Simulation summary

DFT (PBEsol) gives the Y$_{2}$ScIn$_{3}$Se$_{6}$(010) surface (C2/m) (12.0 Å film) an electron affinity of 3.13 eV.
DFT (PBEsol) gives the Zr$_{\mathrm{Al}}$ defect in C16 Al$_{2}$Cu (6.25% Zr) a density of states within about 0.4 eV of the Fermi level of 0.316 states/eV per atom.